{"compound": "a free-standing (011) film of 8 cation layers cut from polar orthorhombic (Pca21) HfO2", "system": "polar axis c, 1×2 cell, with 1 × (F⁻ added on the positive face and O replaced by F on the negative face) per 74 Å² cell", "method": "r2SCAN+rVV10", "remark": "not checked against measurements; includes the effect of the field from its faces' net charge", "excess energy normalised to surface area, averaged over both sides, taking the crystal and free HF and H2O at 0 K as zero [J m-2]": 1.650, "E − E_ref (ref.: bulk monoclinic P21/c with isolated HF and H2O at 0 K) [meV per cation]": 522.9}